| compound | symmetry | case | theory | remark | calculated band gap [eV] | observed |
|---|---|---|---|---|---|---|
| Li4Rb2KCsTe4 | I4mm | +1.5% biaxial strain in the (001) plane | rev-vdW-DF2 | - | 2.15 | - |
| GaPtCa2O6 | R-3 | at 8 GPa | HSE06 | - | 0.00 | - |
| K3F2Br | Immm | +3% uniaxial strain along [100] | HSE06 | - | 5.82 | - |
| Ru3NbSi4 | R3 | - | BEEF-vdW | - | 0.00 | - |
| hcp Ni | P63/mmc | +1.5% shear strain between [1-100] and [11-20] | HSE06 | doubtful: the cell isn't fully relaxed | 0.00 | unstrained Ni (phase not stated): band gap 0 eV (a metal, no gap) |
| Al6PAs5 | C222 | - | HSE06 | - | 2.05 | - |
| w-BAs | - | at 16 GPa | r2SCAN | - | 1.14 | BAs (zincblende, F-43m) at ambient pressure: band gap 1.82 eV |
| Co2CaO6 | P-31m | on the lattice of CaIr2O6 | r2SCAN | - | 0.00 | - |
| AuCaBaAs | F-43m | on the lattice of BaCaAuSb | HSE06 | - | 0.86 | - |
| GaLa2Te | P4/mmm | - | TM | - | 0.00 | - |
| AgLuBa2O4 | P4/mmm | on the lattice of Ba2ScAgO4 | HSE06 | - | 2.60 | - |
| BeAg2SnTe3Se | P1 | - | HSE06 | - | 1.22 | - |